Calculated properties

formula  space group  system  method  result
Sn7Ge4Si3  Cm  As substituting for Ge (next to 3 Ge and 1 Sn), 1 in 12  r2SCAN+D3(BJ)-ATM  average DOS within approximately ±0.4 eV of the Fermi level 0.135 states/eV per atom
rhombohedral Bi₆Ag₁₃Mn₂O₁₈  R3m  two solute atoms near each other  HSE06  average DOS within approximately ±0.4 eV of the Fermi level 0.081 states/eV per atom; spin polarization ratio near the Fermi energy 3.73 %; total magnetization of the cell 5 μ_B; max. atomic spin moment ms 2.249 μ_B
monoclinic W₅Ta  C2/m  neutral W vacancy (site 3 of 3), periodic cell with 36 atoms  r2SCAN  average DOS within approximately ±0.4 eV of the Fermi level 0.484 states/eV per atom
hexagonal Ni₂La₂SbP  P-6m2  neutral P vacancy, periodic cell with 24 atoms  HSE06  average DOS within approximately ±0.4 eV of the Fermi level 0.440 states/eV per atom